Calculated properties

CoRuZrSi2 [I-4m2] | SevenNet-0 (machine-learned potential) (remark: without LO-TO splitting) | highest optical phonon frequency at Γ 463 cm⁻¹